Calculated properties

r2SCAN meta-GGA run on LaNiS3Sc (P21/m, monoclinic), chlorine substituting for sulfur (Cl_S) (4-fold site), 1 in 12 finished: theoretical gap between filled and empty levels = 0.000 eV
GGA-PBEsol run on Li3SbNi2O6 (C2/m), neutral Li-on-Ni antisite, 36-atom cell finished: theoretical gap between filled and empty levels = 0.000 eV
HSE06 hybrid DFT run on AlGa4InSb6 (Cm, monoclinic), neutral antimony-site vacancy (V_Sb) (site 1 of 4), 36-atom cell finished: theoretical gap between filled and empty levels = 0.000 eV
DD-r2SCANH run on S4SiSr2 (P21/m, monoclinic), iodine substituting for sulfur (I_S) (site 2 of 3), 1 in 16 finished: theoretical gap between filled and empty levels = 2.445 eV, net spin moment of the cell = 1 μB, largest spin moment on one atom = 0.239 μB